We ran HSE06 hybrid DFT on Cs$_{2}$Cd$_{2}$SPo$_{2}$(010) surface (C2/m, No. 12) (7.1 Å thin film) and found that its calculated E$_{gap}$ is 2.09 eV.

We ran HISS on a film with its surfaces parallel to the (100) planes of YSc$_{2}$Sb$_{3}$ (t$_{film}$ ≈ 8 Å, surface ∥ parent {110}_cubic, outermost Y → Lu) and found that its calculated E$_{gap}$ is 0.00 eV.

As measured, NdSF (P4/nmm) has an optical gap of 2.6 eV (tetragonal, PbFCl type, diffuse reflectance). When NdSF (P4/nmm) is calculated with DFT (PBEsol), the calculated E$_{gap}$ is 0.30 eV.

We ran HLE17 on K$_{3}$RbAuBr$_{2}$Cl (Pm, No. 6) and found that its calculated E$_{gap}$ is 3.92 eV.

We ran HSE06 hybrid DFT on Fr$_{4}$Zn$_{2}$Cd$_{2}$SbAs$_{3}$ (Imm2, No. 44) and found that its calculated E$_{gap}$ is 0.00 eV.

Experiment gives bulk Au3Cu (ordered L1_2, Pm-3m) a band gap of 0 eV (metallic, no gap). We ran DFT-LDA on the (100) surface of Au3Cu (I4/mmm) (7.9 Å film) and found that its calculated E$_{gap}$ is 0.00 eV.

When Sr$_{2}$SiF$_{8}$(001) surface (C2/m, No. 12) (8.7 Å thin film) is calculated with HSE06 hybrid DFT, the calculated E$_{gap}$ is 7.27 eV.

Experiment gives HfTiO4 (orthorhombic, Pbcn) an optical gap of 3.42 eV (film, as deposited, indirect allowed transition, XPS Hf:Ti 0.48:0.52, optical absorption). We ran HSE06 hybrid DFT on HfTiO$_{4}$ (I4$_{1}$md, No. 109) and found that its calculated E$_{gap}$ is 4.02 eV.

When Sc$_{2}$Pt$_{2}$Se$_{7}$ (Fd$\bar{3}$m, No. 227) is calculated with HSE06 hybrid DFT, the calculated E$_{gap}$ is 0.17 eV.

When BiVO$_{4}$(010) surface (Pbcn, No. 60) (17.8 Å thin film) is calculated with HSE06 hybrid DFT, the calculated E$_{gap}$ is 3.98 eV.

When SrMg$_{2}$Zn$_{2}$In$_{2}$(11$\bar{2}$0) surface (R$\bar{3}$m, No. 166) (11.5 Å thin film) is calculated with r2SCAN+D3(BJ)+SOC, the calculated E$_{gap}$ is 0.00 eV.

As measured, BaSnO3 (Pm-3m) has a band gap of 3.1 eV (perovskite). When cubic BaSnO$_{3}$ is calculated with MS2, the calculated E$_{gap}$ is 1.22 eV.

When LaMoO$_{4}$ (I4$_{1}$/amd, No. 141) is calculated with DFT-LDA, the calculated E$_{gap}$ is 0.00 eV.

When Sr6Te2SeI6 (C2/m) is calculated with HSE06+D3, the calculated E$_{gap}$ is 3.72 eV.

We ran r2SCAN meta-GGA on FeNi$_{5}$Ga$_{2}$(100) surface (I4/mmm, No. 139) (9.2 Å thin film) and found that its calculated E$_{gap}$ is 0.00 eV.

We ran HSEsol on the (11-20) surface of Pd2AsTe (P-6m2) (7.9 Å film) and found that its calculated E$_{gap}$ is 0.00 eV.